Computed values

compound  system  functional  principal ¹³C hyperfine coupling constant of smallest magnitude [MHz]  principal ¹³C hyperfine coupling constant of intermediate magnitude [MHz]  largest-magnitude principal component of the carbon-13 HFC tensor [MHz]  part of the ¹³C hyperfine constant a_iso due to core-electron spin polarization [MHz]
4H-SiC  vacancy–fluorine defect pair (VC–FC), 4H polytype, charge 0, spin 1/2, on the quasi-cubic site of C and the quasi-cubic site of C, about C1 symmetry, nucleus: C with 4 Si at 1.86 to 1.89 Å, 4.57 Å from the atom with the most spin  DFT-HSE06  23.8  23.9  26.3  -0.05